gas-phase dissociation GeCl3(NEtMe) → GeCl3 + NEtMe by ωB97M-V//ωB97X-D3(BJ) (remark: not checked against measurements) -> bond dissociation energy at 0 K 3.03 eV
bulk SnO2 (P42/mnm) in which As substitutes for 6.25 mol% of the Sn (dopant density 1.7×10²¹ cm⁻³), periodically repeated neutral dopants, lattice constants fixed at the undoped r2SCAN values, no SOC by r2SCAN meta-GGA (remark: not checked against measurements) -> Fermi level above the conduction band edge (undoped host with as many electrons in rigid bands) 1.580 eV, density of states at the Fermi level (undoped host with as many electrons in rigid bands) 2.3e+21 per eV per cm³
CH2C(O)O* → CH2CO* + O* on Cu(111) by r²SCAN+rVV10//rev-vdW-DF2 (remark: not checked against measurements) -> reaction energy (each species adsorbed separately) 1.24 eV
free-standing (010) slab of polar orthorhombic (Pca21) HfO2 with 8 cation layers, polar axis: c, adsorbed H2O: 2 per face, cell area: 26 Å² by r²SCAN+rVV10 (remark: not checked against measurements) -> mean bond length in cation layer 1 (counted from the surface, mean of both faces) 2.120 Å, mean bond length in cation layer 2 (counted from the surface, mean of both faces) 2.132 Å, mean bond length in cation layer 3 (counted from the surface, mean of both faces) 2.132 Å, mean bond length in cation layer 4 (counted from the surface, mean of both faces) 2.131 Å
NH2/NH-terminated amorphous Si3N4 (4.3 NH2/nm², 4.3 NH/nm²), reaction N-H* + Ru(EtCp)2 → N-Ru(EtCp)* + EtCpH (Ru(EtCp)2 = bis(ethylcyclopentadienyl)ruthenium) at a full inhibitor layer of butylamine (bound by BuNH2 → C4H11N*; 1.7 per nm²), less one molecule per cell,, supercell area of 1.16 nm² by r²SCAN+rVV10 (remark: not checked against measurements; its edge-sharing tetrahedra may be unusually reactive; one patch of a glass that a learned potential made; the slab has a lower form) -> reaction energy (from the separated reactants to the adsorbed products) 1.30 eV
Q³ α-cristobalite SiO2(101) surface (4.9 SiOH nm⁻²), band of the skeletal bend at CH bonded to two C and Hf (the lower in wavenumber of 2 such; 2 modes per cell) at the reacting site after the step O-H* + Hf(MeCp)2Me(OMe) → O-Hf(MeCp)2(OMe)* + CH4, simulation cell of 1.6 nm² by DFT (PBEsol) (remark: such values missed their lab check in r2SCAN+rVV10; the product may have lower forms) -> harmonic wavenumber (intensity-weighted mean) 608 cm-1
indium gallium zinc oxide (No. 160), zirconium on the zinc site, ordered model, q = +2 by DFT (PBEsol) (remark: its small supercell probably lowers the symmetry) -> on-site force constant of Zr (softest direction) 27.6 eV/Å², on-site force constant of Zr (intermediate direction) 27.8 eV/Å², on-site force constant of Zr (stiffest direction) 28.0 eV/Å²
the gas-phase dissociation CoH2F → CoH2 + F by r²SCAN-D4//ωB97X-D3(BJ) (remark: not checked against measurements; a ground state's spin is unsure; a species has a lower, rearranged form) -> bond dissociation energy at 0 K 3.77 eV
the reaction Ti(N(CH3)2)2Cl2(g) + 3/2 Si2H6(g) → TiSi2(s) + 2 CH3NCH2(g) + SiCl2(g) + 11/2 H2(g) by r²SCAN+rVV10//rev-vdW-DF2 (remark: this method missed its lab check, putting depositions too far uphill) -> electronic reaction energy 4.53 eV, reaction free energy with each gas at 1 bar (200 °C) 0.56 eV, reaction free energy with each gas at 1 bar (300 °C) -0.15 eV, reaction free energy with each gas at 1 bar (400 °C) -0.86 eV
a free-standing (001) film of 6 cation layers cut from anatase (I41/amd) TiO2, 2×2 cell, with 1 H2O taken up on each face per 57 Å² cell by r²SCAN+rVV10 (remark: not checked against measurements) -> mean cation Bader charge in cation layer 1 (counted from the surface, mean of both faces) 2.29 e, mean cation Bader charge in cation layer 2 (counted from the surface, mean of both faces) 2.36 e, mean cation Bader charge in cation layer 3 (counted from the surface, mean of both faces) 2.36 e
amorphous HfOF2, reaction Hf* + 4 F* + HCl(g) → Hf vacancy + HfF3Cl(g) + HF(g) at a top Hf atom (originally bonded to 6 F), 1.39 nm² cell by rev-vdW-DF2//r²SCAN+rVV10 (remark: r2SCAN+rVV10 missed its lab check on which materials etch; one site of one small amorphous model) -> overall reaction energy per atom removed 2.46 eV
a single Ir adatom on bare TaC(100) by r²SCAN+rVV10 -> distance to the nearest C atom (at the easiest hop's saddle) 2.17 Å, height above the clean surface's outermost atom (at the easiest hop's saddle) 1.60 Å, Bader charge (at the easiest hop's saddle) -0.40 e, magnitude of its Hirshfeld spin moment (at the easiest hop's saddle) 0.00 μB